Simulation summary

compound & space group & case & theory & remark & result & experimental value \\
\hline
Cd2SSe & #31 & applied [100]–[010] shear of +3.6% & Stillinger-Weber (force field) & - & ΔE vs. the undeformed cell 3.865 meV atom⁻¹; σ_shear 1.310 GPa & - \\
ScAlN2 & #166 & - & LDA & without LO-TO splitting & highest-frequency Γ mode without LO–TO splitting 699 1/cm & - \\
ScInSi2O7 & #5 & - & SevenNet-l3i5 (machine-learned potential) & - & shear modulus (VRH average) 63.93 GPa; modulus of elasticity (Hill average) 168.3 GPa; Poisson's ratio (Voigt–Reuss–Hill average) 0.316; polycrystalline P-wave velocity 7.640 km/s; polycrystalline transverse sound velocity 3.959 km/s; elastic Debye temperature θ_D 574.1 K & - \\
MnCoNi6 & #123 & ε_biax = +1.6% in the (001) plane, all other strains zero & PBEsol & - & magnetic moment per atom 1.15 μB/atom & - \\
wurtzite SiGe & - & - & r2SCAN & - & polycrystalline P-wave velocity 6.605 km/s; polycrystalline transverse sound velocity 4.024 km/s; elastic Debye temperature θ_D 476.7 K & - \\
Sc3Al2N5 & R-3m & -4.5% biaxial strain in the (0001) plane & PBE & - & mean atomic volume 9.6 Å^3/atom & - \\
cubic NaTaO3 & Pm-3m & -1.5% uniaxial strain along [001] & HSE06 & - & calculated lowest direct band-gap energy E_dir 4.415 eV & unstrained NaTaO3 (orthorhombic, Pnma): band gap = 4.1 eV (direct) \\
InS & Pm-3m & - & PBE & - & calculated band gap 0.00 eV & InS (β, orthorhombic, Pnnm): band gap = 2.07 eV (indirect) \\
SnS2 & #87 & uniaxial [001] strain of +0.75% & PBEsol & - & avg. transverse strain ε_T -0.323 % & - \\
AsTaO4 & #31 & same cell size and shape as SbTaO4 & PBE0@PBE & - & calculated band gap 4.23 eV & - \\
CdZnSe2 & P3m1 & - & PBEsol & - & lowest Γ-point phonon frequency excluding acoustic modes (imaginary reported as negative) 38.91 1/cm & - \\
In3BN4 & P3m1 & - & SevenNet-0 (machine-learned potential) & without LO-TO splitting & highest-frequency Γ mode without LO–TO splitting 1126 1/cm & - \\
Hf3SnO8 & #25 & - & PBE & - & cell parameter a 3.572 Å; lattice parameter b 7.239 Å; lattice parameter c 5.313 Å; D_calc 9.455 g/cm³; mean distance to the closest neighbouring atom 2.048 Å; shortest Hf nearest-neighbour distance 2.043 Å & - \\
Ta3Sn & Pm-3n & -1.2% biaxial strain in the (001) plane & r2SCAN & - & calculated band gap 0.00 eV & unstrained Ta3Sn (A15, Pm-3n): band gap = 0 eV (a metal, no gap) \\
cubic InP & #216 & biaxial ε_∥ = -1%, (001) plane & HSE06@PBE & - & calculated band gap 1.10 eV & unstrained InP (F-43m): band gap = 1.41 eV (direct) \\
YSc2AlN4 & #119 & biaxial ε_∥ = -0.75%, (001) plane & PBEsol & - & cell parameter a 4.510 Å; lattice parameter c 8.941 Å; D_calc 4.782 g/cm³; mean distance to the closest neighbouring atom 2.179 Å; shortest Sc nearest-neighbour distance 2.165 Å; first-shell Sc bond distance (max.) 2.329 Å & - \\
Sr2ScNbO6 & #38 & - & MACE-MPA-0 (machine-learned potential) & without LO-TO splitting & highest-frequency Γ mode without LO–TO splitting 764 1/cm & - \\
Y5Ni2Bi & #140 & biaxial ε_∥ = +2.4%, (001) plane & PBEsol & doubtful: the average over energy may be far from the value at the Fermi level itself, and can even change the other way & D(E) averaged from about 0.4 eV below to about 0.4 eV above E_F 1.030 states/eV per atom & - \\
CaC2-type LaC2 & - & - & PW91 & without LO-TO splitting & highest-frequency Γ mode without LO–TO splitting 1650 1/cm & - \\
ScInN2 & #123 & applied [100]–[001] shear of +2.25% & PBEsol & - & ΔE vs. the undeformed cell 2.422 meV atom⁻¹; σ_shear 2.909 GPa & - \\
GaAlAs2 & #26 & - & PBE & - & calculated lowest direct band-gap energy E_dir 1.057 eV & - \\
InGa2Al3As6 & #8 & - & PBEsol & - & cell parameter a 7.030 Å; lattice parameter b 12.17 Å; lattice parameter c 7.039 Å; D_calc 4.592 g/cm³; mean distance to the closest neighbouring atom 2.465 Å; β (conventional cell) 109.5 degrees & - \\
Pb2ZrTiO6 & #99 & biaxial ε_∥ = +0.5%, (001) plane & LDA & - & direction-averaged hole mass m_h (harmonic mean) 0.499 m0; ΔE vs. the undeformed cell 0.379 meV atom⁻¹; average in-plane normal stress (+ tensile, − compressive) 1.083 GPa & - \\
AlScInN3 & #12 & ordered C2 structure with 57% unlike-atom pairs & PET-OMat-S (machine-learned potential) & - & shear modulus (VRH average) 117.1 GPa; modulus of elasticity (Hill average) 293.6 GPa; Γ-point frequency of the computational cell's topmost phonon branch 629.1 1/cm; ΔE relative to the Imm2 configuration -14.09 meV atom⁻¹ & - \\